DFT results

Crystal; Symmetry; Case; Functional; Remark; ¹³C isotropic hyperfine parameter a_iso [MHz]; Dipolar ¹³C hyperfine coupling constant T (A∥ = a_iso + 2T) [MHz]; Atomic spin population (Voronoi partitioning) [electrons]; l = 0 projected spin population in the atom's PAW sphere [electrons]; N_p↑ − N_p↓ in the atom's PAW sphere [electrons]
4H-SiC; P6_3mc; substitutional vanadium impurity at the silicon site next to a silicon vacancy, 4H polytype, charge -2, spin 1/2, on the hexagonal site of Si and the quasi-cubic site of Si, about C1 symmetry, nucleus: C with 4 Si at 1.88 to 1.91 Å, 2.93 Å from the atom with the most spin; HSE06; the ground state is unsure; 13.5; 5.69; 0.048; 0.003; 0.029